First-principles data

Ti3La4O12 in P31c, #159; r2SCANh (remark: without LO-TO splitting); highest optical phonon frequency at Γ: 777 cm^-1
TiZrNi2La4O12 in P-1, #2; r2SCAN+U (remark: without LO-TO splitting); highest optical phonon frequency at Γ: 752 cm^-1
MgB2F8 in P-3m1, #164; r2SCAN (remark: without LO-TO splitting); highest optical phonon frequency at Γ: 1241 cm^-1
BaSb2F12 in P-1, #2; r2SCAN+rVV10 (remark: without LO-TO splitting); highest optical phonon frequency at Γ: 710 cm^-1
AlScN2 in Pna21, #33; r2SCAN (remark: without LO-TO splitting); highest optical phonon frequency at Γ: 744 cm^-1
Li2ZnAl2C5N10 in C222, #21; B3LYP (remark: without LO-TO splitting); highest optical phonon frequency at Γ: 2313 cm^-1
Ti4CdBa3O12 in Im-3m, #229; HSE06 (remark: without LO-TO splitting); highest optical phonon frequency at Γ: 767 cm^-1
CaCu2SnGeTe4 in P1; r2SCAN+rVV10 (remark: without LO-TO splitting); highest optical phonon frequency at Γ: 194 cm^-1
CaRe2O8 in P-3; r2SCAN (remark: without LO-TO splitting); highest optical phonon frequency at Γ: 1027 cm^-1
Li2Ag3ReO6 in C2/m; HSE06 (remark: without LO-TO splitting); highest optical phonon frequency at Γ: 857 cm^-1
Bi2O3 in I-43m, #217; r2SCAN (remark: without LO-TO splitting); highest optical phonon frequency at Γ: 652 cm^-1
Be4Ac3NdO10 in P1, #1; r2SCAN (remark: without LO-TO splitting); highest optical phonon frequency at Γ: 855 cm^-1